compound & space group & case & measured & theory & remark & result \\
\hline
ZrTi3N2 & Amm2 & neutral N vacancy (next to 5 Ti and 1 Zr), 24-atom cell, from the pure elements & - & r²SCAN & - & formation energy E$_{f}$ 4.45 eV \\
tetragonal LaPd$_{2}$GaGe & P4/nmm & neutral C in an interstitial position (C$_{i}$), cell size N$_{atoms}$ = 30 & - & r2SCAN+rVV10 & - & N(E) within ~0.4 eV of E$_{F}$ 0.560 states/eV per atom \\
tetragonal Y$_{2}$IrSi$_{2}$ & P4/mbm & (100) surface, film 12.9 angstroms in thickness & - & HSE & doubtful: it includes the strain energy of another functional's geometry & surface energy σ 1.66 J/m2 \\
orthorhombic Ta$_{4}$W$_{3}$Mo & Pmmm & substitutional Hf impurity at the Ta site (HfTa) (next to 4 Mo and 4 W), sublattice concentration 1/16 & - & HSE & - & substitution energy 0.93 eV \\
monoclinic TlNbOBr$_{4}$ & C2 & two-dimensional structure, 2L & - & r2SCAN+rVV10 & - & cleaving energy 0.26 J/m2 \\
monoclinic Zr$_{3}$C$_{2}$O & C2/m & (010) surface, film 4.9 angstroms in thickness & - & r²SCAN & - & surface energy σ 2.50 J/m2 \\
D019 WCo$_{3}$ & - & substitutional Hf impurity at the W site (HfW), sublattice concentration 1/6 & - & HSE & doubtful & cell spin magnetic moment 15.05 Bohr magnetons; highest spin magnetic moment among all atomic sites 1.313 Bohr magnetons \\
wurtzite-stannite Ag$_{2}$HgSnS$_{4}$ & - & substitutional vanadium impurity at the Sn site, sublattice concentration 1/4 & undoped Ag2HgSnS4 (wurtzite-stannite, Pmn21): band gap 1.32 eV & r2SCANh & - & calculated widest band gap in the vicinity of the Fermi level 1.194 eV; calculated E$_{gap}$ (HOMO-LUMO) 1.194 eV; cell spin magnetic moment 1 Bohr magnetons; highest spin magnetic moment among all atomic sites 1.048 Bohr magnetons \\